Computed values

Ni3Mn2V(PO4)6 [R3] was studied in r2SCAN+U, where its volume equals 11.9 Å³ per atom. EuNi9In2 [P4/mbm] was studied in r2SCAN, where its volume equals 13.6 Å³ per atom. Tl2CaInBr5 [Cmc21] was studied in r2SCAN+rVV10, where its volume equals 34.9 Å³ per atom. Within r2SCAN+rVV10, TlBaYBr6 [P-31c] is found to have a volume of 38.6 Å³ per atom. Within r2SCAN+U, LiY5Mo2O12 [Cm] is found to have a volume of 12.8 Å³ per atom. Within r2SCAN, Mn2Pd9Bi [P4/mmm] is found to have a volume of 15.6 Å³ per atom. Within r2SCAN, ZrCo2SiB [I4mm] is found to have a volume of 11.7 Å³ per atom. Mg3Pd2Al [Fd-3m] was studied in r2SCAN, where its volume equals 17.3 Å³ per atom. Mg7Au2Sn [I4/mmm] was studied in r2SCAN, where its volume equals 21.7 Å³ per atom. Within r2SCAN, Sr2PuZrN4 [P2/m] is found to have a volume of 15.5 Å³ per atom. Ti6Ga2N [I4/mmm] was studied in r2SCAN, where its volume equals 14.8 Å³ per atom. Within r2SCAN, Zr2Ir5Ga [Pbam] is found to have a volume of 15.6 Å³ per atom. Within r2SCAN, CuMn4AlSe8 [F-43m] is found to have a volume of 21.3 Å³ per atom. Within r2SCAN, Sr3Ir4Ga4 [I-43m] is found to have a volume of 21.2 Å³ per atom. Sr3ZnN [Pm-3m] was studied in r2SCAN+rVV10, where its volume equals 28.4 Å³ per atom. Ba10Y5Cu15O33 [P-1] was studied in r2SCAN, where its volume equals 13.9 Å³ per atom. BaAlOsO6 [P312] was studied in r2SCAN, where its volume equals 14.2 Å³ per atom. C12H16N4O6S [P21] was studied in r2SCAN+rVV10, where its volume equals 8.7 Å³ per atom. Within r2SCAN, Ce5UN6 [C2/m] is found to have a volume of 16.1 Å³ per atom. Cr2Ni3Pt3 [Pmmm] was studied in r2SCAN, where its volume equals 13.1 Å³ per atom. IrPdZn5 [P4/mmm] was studied in r2SCAN, where its volume equals 15.1 Å³ per atom. Mn5PdPt4 [Pmmm] was studied in r2SCAN, where its volume equals 14.7 Å³ per atom. C13H8AgF3N2O3S2 [P-1] was studied in r2SCAN+rVV10, where its volume equals 11.1 Å³ per atom. Within r2SCAN, Fr3(B12H12)I [R-3m] is found to have a volume of 14.9 Å³ per atom. Rb2PtO2 [I4/mmm] was studied in r2SCAN, where its volume equals 24.0 Å³ per atom. Within r2SCAN, Pd8BAs2 [C2/m] is found to have a volume of 14.4 Å³ per atom. Within r2SCAN+rVV10, HgUI6 [P-1] is found to have a volume of 42.0 Å³ per atom. NaAgNpBr6 [P-31c] was studied in r2SCAN+rVV10, where its volume equals 30.3 Å³ per atom. holmium nickel borocarbide [I4/mmm] was studied in r2SCAN, where its volume equals 10.6 Å³ per atom. LiBaBiS3 [P21/m] was studied in r2SCAN+rVV10, where its volume equals 25.4 Å³ per atom. Within r2SCAN, Ni2RhInB [P4/mmm] is found to have a volume of 12.4 Å³ per atom. Within r2SCAN+rVV10, Cs3NaNp3S8 [R-3m] is found to have a volume of 30.6 Å³ per atom.